Computed values

Formula  Symmetry  System  Functional  Remark  γ_surf [J/m2]  lab value
tungsten molybdenum silicide (W2MoSi6)  Fmmm  (001)-oriented surface, 6.8 Å slab  PBEsol  -  2.6  -
tantalum boride (Ta3B2)  P4/mbm  (100)-oriented surface, 9.3 Å slab  PBE  -  3.3  -
TiSi  Cmmm  (010) surface, 12.3 Å film  WC  doubtful: it includes the strain energy of another functional's geometry  1.4  -
HfMoP2  Imm2  (010) surface, 8.6 Å film  PET-MAD-S 1.6 (machine-learned potential)  -  2.4  -
LiCd intermetallic  R-3m  (10-10)-oriented surface, 5.2 Å slab  MACE-MPA-0 (machine-learned potential)  -  0.6  -
VWSi4  C2/m  (110) surface, 5.9 Å film  r²SCAN  -  2.3  -
magnesium telluride (MgTe)  P63mc  (10-10)-oriented surface, 8.0 Å slab  vdW-DF-cx  doubtful: it includes the strain energy of another functional's geometry  0.5  -
orthorhombic TiPd martensite  -  (001)-oriented surface, 9.8 Å slab  PBE  -  1.7  -
rubidium lithium hydride (RbLi2H3)  P-3m1  (11-20)-oriented surface, 5.0 Å slab  MACE-MPA-0 (machine-learned potential)  doubtful: the cells may differ in a second way, such as a distortion that only some of them made, so their differences needn't come from the stated change  0.1  -
Nb2W  Fmmm  (001) surface, 20.6 Å film  optB86b-vdW  doubtful: it includes the strain energy of another functional's geometry  2.4  -
BaPtSb  P-6m2  (11-20) surface, 11.5 Å film  r²SCAN  doubtful: it includes the strain energy of another functional's geometry  0.8  -
SrSnMoO6  P312  (11-20) surface, 8.0 Å film  PBE  doubtful: it includes the strain energy of another functional's geometry  0.8  -
zirconium nitride (Zr2N)  P42/mnm  (100)-oriented surface, 5.4 Å slab  PBEsol  -  2.5  -
wurtzite CdSe  P63mc  (10-10)-oriented surface, 7.5 Å slab  WC  -  0.3  -
ordered W0.6Mo0.4  Fmmm  (010)-oriented surface, 6.7 Å slab  optB88-vdW  doubtful: it includes the strain energy of another functional's geometry  3.3  -
titanium oxide (Ti2O3)  R-3c  (0001)-oriented surface, 9.2 Å slab  LDA  -  2.1  -
ruthenium nickel silicide (RuNiSi4)  P4/mmm  (101)-oriented surface, 9.5 Å slab  PBEsol  -  1.4  -
Rb2Pd3Se4  Fddd  (010) surface, 11.3 Å film  PET-OMat-S (machine-learned potential)  -  0.6  -
W2Ga5  P4/mbm  (100) surface, 9.1 Å film  PET-MAD-S 1.6 (machine-learned potential)  -  1.6  -
Sr2ZrTiO6  I4/m  (100) surface, 8.4 Å film  PBE+U  doubtful: it includes the strain energy of another functional's geometry  1.0  -
lanthanum nickel germanide (LaNi2Ge2)  I4/mmm  (100)-oriented surface, 6.2 Å slab  r²SCAN  doubtful: it includes the strain energy of another functional's geometry  1.4  -
Ga3As2P  I-4m2  (100)-oriented surface, 8.0 Å slab  LDA  doubtful: it includes the strain energy of another functional's geometry  0.9  -
low cristobalite (SiO2)  -  (001)-oriented surface, 10.6 Å slab  PBEsol  -  2.1  SiO2 (amorphous): mean surface energy 0.259 J/m² (296 K, surface enthalpy, dried precipitated silica gel, heat of solution calorimetry)
orthorhombic NiGe  Pnma  (100)-oriented surface, 10.8 Å slab  r²SCAN  doubtful: it includes the strain energy of another functional's geometry  2.0  -